DFT results

r²SCAN run on NaPt2S3 in P63mc finished: average Bader charge of Na = 0.87 e, average Bader charge of Pt = 0.23 e, average Bader charge of S = -0.45 e